α-cristobalite SiO2(101) surface with a single-silanol density of 4.9 nm⁻², reaction O-AlCl2* + H2O + H2O → O-AlCl(OH)* + HCl + H2O (co-reactant's ligand exchange; following O-H* + AlCl3 → O-AlCl2* + HCl; the grafted Al is bonded to one O and one OH of the surface), surface cell area 1.63 nm² by rev-vdW-DF2//r2SCAN+rVV10 (remark: not checked against measurements) → binding energy of both co-adsorbed molecules before reaction, negative if bound -1.54 eV, E_rxn (separated products vs. separated reactants) 0.10 eV, reaction energy ΔE, separated reactants → adsorbed products (before desorption) -0.69 eV, energy required to desorb both gaseous products 0.78 eV
H-terminated Si(100)-(2×1), one H per dimer atom, etch step (*Si)2(*SiH)SiH + H2O(g) + H2O(g) → (*Si)(*SiH)SiH(OH) + *SiH + H2O(g) (H2O breaking the Si-Si back bond, with a second H2O as the proton's relay), surface unit cell of 1.18 nm² by ωB97M-V//r2SCAN+rVV10 with a CCSD(T) cluster correction (remark: not checked against measurements) → E_ads of both molecules together before reaction (negative if bound) -0.63 eV, reaction energy at infinite separation of both reactants and products -0.01 eV, reaction energy before product desorption, relative to the separated reactants -0.40 eV, energy change on desorption of the gaseous product 0.39 eV